Computed values

* In$_3$Ga$_3$PSb$_5$ (space group Pm), ε_[001] = +1.6%, uniaxial: PET-MAD-S 1.6 (machine-learned potential) V/N 31 Å3/atom